Q: What does r2SCAN molecular dynamics give for the recoil ejection of N from the surface of initially adsorbate-free Cu(111) slab with N added at an areal density of 4.6 nm⁻² (0.66 nm² slab at 0 K, N launched at 5.551 eV along the outward normal from 0.03 Å below the top atom, 4 bonds to substrate Cu, single run)?
A: The outward normal displacement of N at t = 6.31 fs is 0.54 Å, the outward normal displacement of N at t = 13.8 fs is 1.06 Å, the outward normal displacement of N at t = 24.16 fs is 1.59 Å, the outward normal displacement of N at t = 35.41 fs is 2.02 Å, the outward normal displacement of N at t = 51.41 fs is 2.52 Å and the outward normal displacement of N at t = 71.06 fs is 3.06 Å.